With LAK on r2SCAN geometries, we obtain for an O atom (bonded to 2 In and 2 Ga; 2.76 Å from the defect) at interstitial H (charge -1; as H on metal; nearest metals In at 1.9 Å, In at 1.9 Å, Ga at 2.7 Å, Ga at 2.8 Å and Ga at 3.3 Å) in amorphous indium gallium oxide with an atomic In:Ga ratio of 1:2 (remark: such values missed their lab check; a learned potential made the glass; usually not the lowest form at this charge) a quadrupole coupling C_Q of ¹⁷O of 3.40 MHz.

Calculations on polar orthorhombic (Pca21) Hf₀.₅Zr₀.₅O₂ with Sc on 6.25% of the cation sites and compensating vacancies on 1.56% of the O sites (Hf₁₅Zr₁₅Sc₂O₆₃ SQS (one configuration), (111) film strained biaxially by +2%, collective polarization reversal with role reversal of polar and spacer layers) with r2SCAN meta-GGA (remark: the same calculation in r2SCAN+rVV10 missed its lab check; real films switch at far lower fields) yield an intrinsic coercive field from the path's steepest slope (forward) of 7.2 MV/cm and an intrinsic coercive field from the path's steepest slope (backward) of 7.9 MV/cm.

Calculations on an O atom (in C2H3O; bonded to C, and to Hf of the surface) of reacted acetic acid (split into C2H3O (on Hf and O) and OH (on Hf)) on bare monoclinic HfO2(001) (coverage 0.95 per nm²) with r2SCAN ΔSCF on r2SCAN+rVV10 geometries (remark: not checked against measurements; the surface is metastable, as it has a lower form; other products may be lower) yield a core-level O 1s binding-energy shift (relative to O bonded to C in gaseous AcOH) of -0.05 eV, an initial-state part of the O 1s shift (relative to O bonded to C in gaseous AcOH) of 1.81 eV and a final-state (screening) part of the O 1s shift (relative to O bonded to C in gaseous AcOH) of -1.86 eV.

Calculations on YAu2 (I4/mmm) with RPBE (remark: not checked against measurements) yield a ballistic conductance per area (across the (001) plane) of 0.491 ×10¹⁵ S/m², a ballistic conductance per area (across the (100) plane) of 0.430 ×10¹⁵ S/m², a ballistic conductance per area (across the (110) plane) of 0.444 ×10¹⁵ S/m², a ballistic conductance per area (across the (101) plane) of 0.452 ×10¹⁵ S/m², a ballistic conductance per area (across the (111) plane) of 0.450 ×10¹⁵ S/m² and a ballistic conductance per area (mean over all planes) of 0.466 ×10¹⁵ S/m².